{"compound": "initially bare Rh(111), after adsorbing 5.4 I per nm²", "system": "0.75 nm² cell", "method": "r²SCAN+rVV10", "remark": "from a provisional projection; r2SCAN+rVV10's magnetism here may be an artefact", "ICOHP averaged over the bonds from added I in a face-centred cubic (fcc) hollow to its 3 Rh neighbours [eV]": -1.74, "mean iodine–rhodium bond order from ICOBI for added iodine bound to 3 rhodium atoms in a face-centered cubic hollow site": 0.30}